Calculated properties

rev-vdW-DF2 predicts that CH adsorbed on the F-precovered (4.8 nm⁻²), Si-terminated (112) surface of tetragonal WSi2 (in-plane cell area 1.24 nm²) has a shortest C-Si distance (adsorbate C, surface Si) of 1.81 Å, a shortest C-W distance (adsorbate C, surface W) of 2.31 Å and a C–H bond length in the adsorbate of 1.10 Å.